Calculated properties

Compound	Case	Theory	Remark	Result
wurtzite-structure GaN with 8.33% of its cation sites occupied by Lu	(0001) film, -1% biaxial strain, one Ga44Lu4N48 SQS	r2SCAN	the same calculation in HSE06 missed its lab check	calculated band gap (counting any defect levels) 2.48 eV
La–Ce co-doped polar o-phase ZrO2 (Pca2_1) with La on 6.25% and Ce on 3.12% of cation sites, compensated by vacancies on 1.56% of O sites	fully relaxed Zr29La2CeO63 supercell, one special quasi-random structure	r2SCAN	not checked against measurements	calculated band gap (counting any defect levels) 2.32 eV
tetragonal (P42/nmc) ZrO2 with uncompensated vacancies on 1.56% of the O sites	clamped to the polar phase's (111) plane at -2% biaxial strain, in its own lowest orientation, Zr32O63 cell	HSE06 on r2SCAN+rVV10 geometries	not checked against measurements	calculated band gap (counting any defect levels) 2.21 eV
tetragonal ZrO2:Y,Ta (P42/nmc, 3.12% Y and 3.12% Ta relative to all cations)	fully relaxed Zr30YTaO64 supercell, one special quasi-random structure	HSE06	not checked against measurements	calculated band gap (counting any defect levels) 5.63 eV
vacancy-compensated Gd-doped Pca2₁ HfO2, Gd on 12.5% of cation sites and vacancies on 3.12% of O sites	fully relaxed at zero stress, one Hf28Gd4O62 special quasirandom structure, uniform switching path that exchanges the polar and spacer layers	HSE06 on r2SCAN+rVV10 geometries	4f levels left out	calculated band gap (at the transition state) 5.46 eV
HfO2 in the antipolar Pbca structure with a cation-site Ce doping level of 18.8%	fully relaxed Hf26Ce6O64 supercell, one special quasi-random structure	HSE06 on r2SCAN+rVV10 geometries	not checked against measurements	calculated band gap (counting any defect levels) 3.90 eV
vacancy-compensated Er-doped Pca2₁ HfO2, Er on 12.5% of cation sites and vacancies on 3.12% of O sites	fully relaxed Hf28Er4O62 supercell, one special quasi-random structure	HSE06	not checked against measurements; 4f levels left out	calculated band gap (counting any defect levels) 5.44 eV
Pca2₁ ZrO2 with Ca on 3.12% and Nb on 6.25% of the cation sites	fully relaxed Zr29Nb2CaO64 supercell, one special quasi-random structure	r2SCAN+rVV10	not checked against measurements	calculated band gap (counting any defect levels) 3.56 eV
a (111) superlattice of rock-salt SrO and BaO	2 and 1 cation planes in turn, stress-free, space group P-3m1	G0W0@PBEsol on r2SCAN+rVV10 geometries	not checked against measurements	calculated band gap 4.64 eV
ZrO2:La,Ti (P21/c monoclinic), La on 12.5% and Ti on 6.25% of cation sites, compensating vacancies on 3.12% of O sites	fully relaxed Zr26La4Ti2O62 supercell, one special quasi-random structure	HSE06 on r2SCAN+rVV10 geometries	not checked against measurements	calculated band gap (counting any defect levels) 4.60 eV
SrHfO3 (perovskite) with vacancy concentrations of 1/8 V_Hf and 2/8 V_O per formula unit	lowest-energy configuration found, zero stress, space group P1	DD-PBE0 on r2SCAN+rVV10 geometries	not checked against measurements	calculated band gap 5.08 eV
o-ZrO2:Ce (Pca2₁, 12.5% of cations) with the dopants filling successive neighbouring cation planes stacked along [010]	stress-free conditions, Zr28Ce4O64 computational cell, 32 formula units reversing polarization by the lowest-barrier unconstrained path located	HSE06 on r2SCAN+rVV10 geometries	-	calculated band gap (at the transition state) 3.93 eV
Nb/N co-substituted polar orthorhombic ZrO2, Nb at 3.12% of the cation sublattice and N at 1.56% of the anion sublattice	fully relaxed Zr31NbO63N supercell, one special quasi-random structure	HSE06	not checked against measurements	calculated band gap (counting any defect levels) 4.71 eV
wurtzite Al0.67Sc0.33N carrying Mg on the cation sublattice at 2.08% site occupancy and O on the anion sublattice at 2.08% site occupancy	zero stress, single Al31Sc16MgN47O SQS, homogeneous polarization switching via the nonpolar h-BN-like phase	HSE06 on r2SCAN+rVV10 geometries	-	calculated band gap (at the transition state) 3.02 eV
non-polar orthorhombic (Pbcn) Hf0.5Zr0.5O2 with Cd on 3.12% of the cation sites and compensating vacancies on 1.56% of the O sites	stress-free, one quasi-random Zr16Hf15CdO63 cell	HSE06 on r2SCAN+rVV10 geometries	not checked against measurements	calculated band gap (counting any defect levels) 5.11 eV
perovskite (SrTiO3)_4 containing 1 substitutional Ba at Sr positions	(110) film at -2% biaxial strain, space group Pmm2	HSE06 on r2SCAN+rVV10 geometries	not checked against measurements; for one orientation of the dopants; its symmetry isn't settled	calculated band gap 3.42 eV
wurtzite-structure ZnO with 50% of its cation sites occupied by Mg	(0001) film, -3% biaxial strain, one Zn24Mg24O48 SQS	HSE06 on r2SCAN+rVV10 geometries	this method missed its lab check	calculated band gap (counting any defect levels) 3.71 eV
monoclinic (P21/c) ZrO2 with Ge on 6.25% of the cation sites and uncompensated vacancies on 1.56% of the O sites	stress-free, one quasi-random Zr30Ge2O63 cell	HSE06	not checked against measurements	calculated band gap (counting any defect levels) 3.64 eV
rutile TiO2 with 1 O replaced by N and 1 by F in a supercell of 16 formula units	lowest arrangement found, stress-free, space group Fmm2	PBEsol	not checked against measurements	calculated band gap 1.82 eV
polar orthorhombic (Pca21) ZrO2 with Gd on 6.25% of the cation sites, Ce on 3.12% of the cation sites and compensating vacancies on 1.56% of the O sites	stress-free, one quasi-random Zr29Gd2CeO63 cell	HSE06	not checked against measurements; 4f levels left out	calculated band gap (counting any defect levels) 3.78 eV
zinc blende GaN co-doped with 8.33% Ca and 8.33% Zr on the cation sites	fully relaxed Ga40Ca4Zr4N48 supercell, one special quasi-random structure	PBEsol	the same calculation in HSE06 missed its lab check	calculated band gap (counting any defect levels) 1.37 eV
monoclinic (P21/c) HfO2 with La on 6.25% of the cation sites and compensating vacancies on 1.56% of the O sites	clamped to the polar phase's (111) plane at +1% biaxial strain, in its own lowest orientation, one quasi-random Hf30La2O63 cell	r2SCAN+rVV10	not checked against measurements	calculated band gap (counting any defect levels) 4.06 eV
wurtzite GaN with Hf on 18.8% of the cation sites and compensating vacancies on 6.25% of the cation sites	stress-free, one quasi-random Ga36Hf9N48 cell, lowest unconstrained path found for polarization reversal in 48 formula units	HSE06 on r2SCAN+rVV10 geometries	-	calculated band gap (at the transition state) 2.20 eV
vacancy-compensated Mg-doped Pca2₁ Hf0.5Zr0.5O2, Mg on 9.38% of cation sites and vacancies on 4.69% of O sites	fully relaxed Zr15Hf14Mg3O61 supercell, one special quasi-random structure	r2SCAN+rVV10	not checked against measurements	calculated band gap (counting any defect levels) 4.12 eV
8-layer WS2 slab with the stacking sequence AbA BcB CaC AbA BcB CaC AbA BcB	stacking notation starts at the bottom, capitals mark anions	rev-vdW-DF2	not checked against measurements	calculated band gap 0.85 eV
Ge-doped t-ZrO2 (P42/nmc) at 12.5% of cation sites, with dopants filling successive neighbouring cation planes perpendicular to the polar-phase c axis	Zr28Ge4O64 supercell, zero stress	HSE06 on r2SCAN+rVV10 geometries	not checked against measurements	calculated band gap (counting any defect levels) 5.77 eV
antipolar orthorhombic (Pbca) ZrO2 with Sc on 6.25% of the cation sites and compensating vacancies on 1.56% of the O sites	stress-free, one quasi-random Zr30Sc2O63 cell	LDA	not checked against measurements	calculated band gap (counting any defect levels) 3.42 eV
Y-substituted Zn0.67Mg0.33O in the rocksalt structure (cation-site occupancy: 4.17% Y, 2.08% compensating vacancies)	fully relaxed Zn29Mg16Y2O48 supercell, one special quasi-random structure	PBEsol	the same calculation in HSE06 missed its lab check	calculated band gap (counting any defect levels) 1.62 eV
Ge-doped orthorhombic Pbcn HfO2 with 37.5% of cation sites doped	fully relaxed Hf20Ge12O64 supercell, one special quasi-random structure	PBEsol	not checked against measurements	calculated band gap (counting any defect levels) 2.94 eV
vacancy-compensated Ca-doped Pca2₁ ZrO2, Ca on 3.12% of cation sites and vacancies on 1.56% of O sites	(001) epitaxial film, biaxial strain of -1%, alloy modelled by one Zr31CaO63 SQS, spatially uniform switching by oxygen transit through the metal planes, via Pbcm	HSE06 on r2SCAN+rVV10 geometries	-	calculated band gap (at the transition state) 4.81 eV
P42/nmc-phase ZrO2 whose cation sites are 6.25% Er and whose O sites are 1.56% vacant, the vacancies compensating the dopant	film constrained in plane to the (111) net of the polar phase, biaxially strained by +2%, own lowest-energy orientation, alloy modeled by one Zr30Er2O63 SQS	HSE06 on r2SCAN+rVV10 geometries	not checked against measurements; the tetragonal cell is distorted, and is tetragonal only on average; 4f levels left out	calculated band gap (counting any defect levels) 5.60 eV
bilayer SnSe2 stacked AbC AcB with one layer rotated in plane by 180°	8 GPa out-of-plane compression, bottom-to-top site notation, anions capitalized	HSE06 on r2SCAN+rVV10 geometries	not checked against measurements	calculated band gap 1.10 eV